r2SCAN gives ZrSSe [P-6m2] (remark: doubtful: it includes the strain energy of another functional's geometry) a formation energy per atom of -1.47 eV atom⁻¹.